Computed values

With GGA-PBEsol, we obtain for GeO<sub>8</sub>Ti<sub>3</sub> in C222, #21 an arithmetic mean of the Voigt and Reuss shear moduli of 63.14 GPa, a Hill Young's modulus E<sub>H</sub> of 170.6 GPa, a largest normal-mode wavenumber at the simulation cell's Brillouin-zone center of 806.5 cm-1, an enthalpy of mixing ΔH<sub>mix</sub> from the I41/amd end members TiO<sub>2</sub> and GeO<sub>2</sub> of 7.235 meV per atom, a Poisson's ratio ν<sub>H</sub> in the Hill approximation of 0.351 and a v<sub>L</sub> (polycrystal) of 8.040 km s⁻¹.
With rVV10, we obtain for BrFILa in R3m, #160 an arithmetic mean of the Voigt and Reuss shear moduli of 14.11 GPa, a Hill Young's modulus E<sub>H</sub> of 36.60 GPa, an elastic stiffness coefficient c<sub>11</sub> of 82.50 GPa, an elastic stiffness coefficient c<sub>12</sub> of 36.56 GPa and an elastic stiffness coefficient c<sub>13</sub> of 11.58 GPa.